Calculated properties

RPBE//rev-vdW-DF2 gives the reaction TiCpCl* → TiCl* + (Cp)* on Si-terminated C54-TiSi2(111) (remark: the saddle is mainly another motion than the bond's breaking) an activation barrier from the adsorbed reactant of 1.20 eV.
rev-vdW-DF2 gives the reaction Mo((CH3)3CN)2(N(CH3)2)2* → Mo((CH3)3CN)2(N(CH3)2)* + N(CH3)2* on Mo(110) precovered with 9.1 H per nm² (surface cell area 1.75 nm²) (remark: this method missed its lab check on clean surfaces' barriers) an activation barrier from the adsorbed reactant of 0.69 eV, an energy of the transition state relative to the gas-phase reactant of -3.48 eV and an energy of the transition state less that on the clean surface, both relative to the gas of 0.49 eV.
RPBE//rev-vdW-DF2 predicts that the reaction RuO(CH2CHCHCH2)* → Ru(CH2CHCHCH2)* + O* on Ru(10-11) has an activation barrier from the adsorbed reactant of 0.23 eV.
optB88-vdW//rev-vdW-DF2 gives CHNH* → CNH* + H* on the Si-terminated (10-11) surface of hexagonal MoSi<sub>2</sub> (remark: the same calculation in rev-vdW-DF2 missed its lab check) an activation barrier from the adsorbed reactant of 1.52 eV.
optB88-vdW//rev-vdW-DF2 predicts that Ni(111): AlH<sub>3</sub>(N(CH<sub>3</sub>)<sub>3</sub>)* -> AlH<sub>2</sub>(N(CH<sub>3</sub>)<sub>3</sub>)* + H* (remark: the same calculation in rev-vdW-DF2 missed its lab check; it probably has a faster way to split) has an activation barrier from the adsorbed reactant of 0.02 eV and an energy of the transition state relative to the gas-phase reactant of -2.77 eV.
RPBE//rev-vdW-DF2 gives the reaction Al(N(CH3)2)2(CH3)* → Al(N(CH3)2)(CH3)* + N(CH3)2* on Al-terminated γ-TiAl(110) an activation barrier from the adsorbed reactant of 0.77 eV and an energy of the transition state relative to the gas-phase reactant of -0.45 eV.
rev-vdW-DF2 gives the formation of MoNI* and I* from MoNI<sub>2</sub>* on the Mo/N-terminated β-Mo<sub>2</sub>N(001) slab (remark: this method missed its lab check; the saddle has no imaginary mode on a rigid slab) an activation barrier from the adsorbed reactant of 0.01 eV.
optB88-vdW//rev-vdW-DF2 gives the reaction Al(CH3CH(CH2)CH3)(Cp)* → Al(Cp)* + CH3CH(CH2)CH3* on Al-terminated θ-CuAl2(001) (remark: the same calculation in rev-vdW-DF2 missed its lab check; a bond is so stretched that an adsorbate may be little more than its pieces; the path may not begin at the reactant's pose) an activation barrier from the adsorbed reactant of 0.37 eV.